an adlayer of CH on Ni(111), 0.85 nm² cell by rev-vdW-DF2 -> work function (1.2 per nm²) 5.15 eV, mean Bader charge per adsorbate (1.2 per nm²) -0.39 e, work function (4.7 per nm²) 4.64 eV, mean Bader charge per adsorbate (4.7 per nm²) -0.41 e, work function (7.1 per nm²) 4.31 eV, mean Bader charge per adsorbate (7.1 per nm²) -0.39 e
molybdenum [Im$\bar{3}$m], freestanding [111]-oriented nanowire, 1.64 nm in diameter,, 37 atoms per unit cell by RPBE on rescaled r2SCAN geometries (remark: this method missed its lab check on elements' work functions) -> work function 4.20 eV
ruthenium metal [P6$_3$/mmc], suspended (0001)-oriented film, 0.64 nm in thickness,, 3 layers of atoms, upper face decorated with ordered chlorine adatoms at an areal density of 7.9 nm⁻² by PBEsol on rescaled r2SCAN geometries (remark: this method missed its lab check on elements' work functions) -> work function (mean of the top and bottom faces) 5.17 eV
NiAl(110) slab, initially bare, with F surface coverage of 8.7 atoms per square nanometre, surface unit cell of 0.92 nm² by rev-vdW-DF2//r2SCAN+rVV10 (remark: a rebuilt layer, which a real surface needn't reach; r2SCAN+rVV10 missed its lab check on level shifts) -> work function 4.78 eV, change in work function from the unmodified surface -0.11 eV
initially unpassivated copper (111) surface with sulfur adsorbed to an areal density of 4.6 atoms/nm², surface unit cell of 0.66 nm² by RPBE//r2SCAN+rVV10 (remark: r2SCAN+rVV10 missed its lab check on level shifts) -> work function 5.37 eV, change in work function from the unmodified surface 0.71 eV
adlayer of WCp on W(110), 1.78 nm² surface supercell by rev-vdW-DF2 -> work function (0.6 per nm²) 4.67 eV, mean Bader charge per adsorbate (0.6 per nm²) 0.08 e, work function (1.7 per nm²) 3.81 eV, mean Bader charge per adsorbate (1.7 per nm²) -0.28 e, work function (2.2 per nm²) 3.73 eV, mean Bader charge per adsorbate (2.2 per nm²) -0.27 e
TaN [P-6m2], free-standing 0.51 nm thick (10-10) film, 4 atomic layers, unlike faces with the top one Ta-terminated by PBEsol on rescaled r2SCAN geometries (remark: this method missed its lab check on elements' work functions) -> work function (mean of the top and bottom faces) 5.57 eV
RuAl [Pm-3m], free-standing 1.05 nm thick (110) film, 5 atomic layers, with 7.9 Cl atoms/nm² adsorbed in an ordered layer on the top face by r²SCAN (remark: this method missed its lab check on elements' work functions; magnetic here, unlike the bulk, perhaps spuriously) -> work function (mean of the top and bottom faces) 4.73 eV
iridium [Fm$\bar{3}$m], suspended (100)-oriented film, 1.16 nm in thickness,, 6 layers of atoms, upper face decorated with ordered hydrogen adatoms at an areal density of 6.7 nm⁻² by r²SCAN (remark: this method missed its lab check on elements' work functions) -> work function (mean of the top and bottom faces) 5.63 eV
adsorbate layer of NO on Si-terminated C54-type TiSi$_2$(111), 1.36 nm² surface supercell by rev-vdW-DF2 (remark: the surface itself rearranges; the program warned about an electronic state) -> work function (13.2 per nm²) 5.94 eV, mean Bader charge per adsorbate (13.2 per nm²) -1.43 e
CoSi2 [Fm-3m], free-standing 0.92 nm thick (111) film, 9 atomic layers, both faces Si-terminated and cut 0.77 Å above the next Co layer by RPBE on rescaled r2SCAN geometries (remark: this method missed its lab check on elements' work functions) -> work function 5.10 eV
CuAl2 [I4/mcm], free-standing 0.95 nm diameter [110] nanowire, 42 atoms per repeat, as Al28Cu14 by RPBE on rescaled r2SCAN geometries (remark: this method missed its lab check on elements' work functions) -> work function 4.11 eV
one Ru adatom on free-standing graphene with an isolated C vacancy at a biaxial tensile strain of 2%, adsorption site, 71-atom periodic sheet by r2SCAN+rVV10 -> work function (on the atom's side) 4.03 eV
layer of NO adsorbed on the silicon-terminated (210) face of HfSi (indexed with b < c < a), 1.07 nm² surface supercell by rev-vdW-DF2 (remark: at best metastable in rev-vdW-DF2; lies above a mixture of thinner and denser layers in rev-vdW-DF2) -> work function (6.5 per nm²) 6.33 eV, mean Bader charge per adsorbate (6.5 per nm²) -1.81 e
cobalt monosilicide [P2$_1$3], freestanding [111]-oriented nanowire, 0.98 nm in diameter,, modeled as a periodic Co$_{27}$Si$_{27}$ cell of 54 atoms by PBEsol on rescaled r2SCAN geometries (remark: this method missed its lab check on elements' work functions; partly reconstructed from the ideal cut) -> work function 4.74 eV
adsorbed Al(CH$_3$) on the Al/Rh-terminated (110) surface of RhAl, 1.01 nm² surface supercell by rev-vdW-DF2 -> work function (5.9 per nm²) 3.98 eV, mean Bader charge per adsorbate (5.9 per nm²) 1.07 e, work function (6.9 per nm²) 3.89 eV, mean Bader charge per adsorbate (6.9 per nm²) 1.07 e, work function (7.9 per nm²) 3.85 eV, mean Bader charge per adsorbate (7.9 per nm²) 1.07 e
an adlayer of C2H4 on Rh(211), 1.07 nm² cell by rev-vdW-DF2 -> work function (0.9 per nm²) 4.76 eV, mean Bader charge per adsorbate (0.9 per nm²) -0.10 e, work function (1.9 per nm²) 4.60 eV, mean Bader charge per adsorbate (1.9 per nm²) -0.11 e, work function (2.8 per nm²) 4.42 eV, mean Bader charge per adsorbate (2.8 per nm²) -0.12 e
Si-terminated (210) surface of TiSi (indexed with b < c < a) with a layer of adsorbed Br atoms, 0.97 nm² surface supercell by rev-vdW-DF2 -> work function (6.2 per nm²) 5.24 eV, mean Bader charge per adsorbate (6.2 per nm²) -0.52 e, work function (7.2 per nm²) 5.35 eV, mean Bader charge per adsorbate (7.2 per nm²) -0.51 e, work function (8.2 per nm²) 5.12 eV, mean Bader charge per adsorbate (8.2 per nm²) -0.50 e
adlayer of atomic N on Al-terminated D023-ZrAl3(110), 1.47 nm² surface supercell by rev-vdW-DF2 (remark: the surface itself rearranges; lies above a mixture of thinner and denser layers in rev-vdW-DF2) -> work function (4.1 per nm²) 4.07 eV, work function (6.1 per nm²) 4.07 eV
adlayer of Cp on Mo/N-terminated β-Mo2N(001), 1.08 nm² surface supercell by rev-vdW-DF2 (remark: a forced packing, past saturation; the program warned about an electronic state) -> work function (5.6 per nm²) 4.05 eV, mean Bader charge per adsorbate (5.6 per nm²) -0.48 e